{"compound": "dipalladium silicide (Pd2Si)", "space_group": "No. 58", "method": "r2SCAN+rVV10", "density of states within about 0.4 eV of the Fermi energy [states/eV per atom]": 0.410}